* monoclinic HfO2 (P2_1/c, monoclinic), N_i center, net spin moment: 0 μB for charge +1, 1 μB for charge 0, metastable defect configuration for charge +1: HISS + one-dimensional multiphonon theory with HSE06 coupling (remark: a lower electronic state was found; one vibration describes it poorly; from an extrapolated curve; other routes probably dominate; such values missed their lab check badly, and real capture can be far faster) direct multiphonon capture cross-section at 300 K (electron capture at charge +1) 1.8e-19 cm²
* surface decomposition of SiBr2Cl2* to SiBrCl2* + Br* on the Si termination of TiSi2(111) in the C54 phase: RPBE//rev-vdW-DF2 energy of the transition state relative to the gas-phase reactant 0.91 eV
* monoclinic ZrO2 (P2_1/c, monoclinic), C_i center, charge +3, spin 1/2, about C1 symmetry, nucleus: Zr with 7 O at 2.02 to 2.37 Å, 4.56 Å from the atom with the most spin: PBEsol on HSE06 geometries (remark: this charge is never the stable one; the isotropic part is numerically unsure by about 3 MHz; the isotropic part lacks core polarization) isotropic ⁹¹Zr hyperfine coupling a -9.37 MHz
* gaseous Mo(O)H2, name: dihydridooxomolybdenum: ωB97M-V without VV10//ωB97X-D3(BJ) dipole moment 1.16 D